First-principles data

DFT-PBEsol gives Si2CGe (P3m1) (under biaxial strain of +1% in the (0001) plane) an average volume per atom of 15.9 A^3/atom.
SCAN gives CuIr (P-6m2) (remark: doubtful) a near-Fermi-level density of states (DOS, window half-width ≈ 0.2 eV) of 1.090 states/eV per atom.
rigid-ion Morse (force field) predicts that Mg6ZnO7 (C2/m) (under biaxial strain of -0.5% in the (100) plane) has an E_strained − E_unstrained of 0.510 meV per atom and a mean in-plane stress σ∥ (positive = tensile) of -1.759 GPa.
PBEsol+D3 gives In3GaTeSe3 (Pm) ((001) plane strained biaxially by -2.25%, remaining dimensions unchanged) an electron effective mass m* of 0.10 m0.